{"compound": "sodium tungsten oxide (Na₂WO₄)", "space_group": "Fd3̄m, cubic", "system": "T/K = 300", "method": "DFT-r2SCAN", "κ_L [W m⁻¹ K⁻¹]": 2.4, "lattice contribution to thermal conductivity in the isotopically pure limit [W m⁻¹ K⁻¹]": 2.5, "lattice thermal conductivity at a crystallite size of 100 nm [W m⁻¹ K⁻¹]": 2.0, "phononic thermal diffusivity [mm²/s]": 1.0, "volumetric heat capacity at constant volume [MJ/(m³ K)]": 2.41, "heat-capacity-weighted anharmonic linewidth-to-frequency ratio in percent": 3.1}
{"compound": "Ce3BeCrS7", "space_group": "P63", "system": "at 300 K", "method": "DFT-r2SCAN", "lattice thermal conductivity along the a axis [W m⁻¹ K⁻¹]": 1.9, "lattice thermal conductivity κ_l in the b direction [W m⁻¹ K⁻¹]": 1.9, "c-axis phonon thermal conductivity k_ph [W m⁻¹ K⁻¹]": 3.6}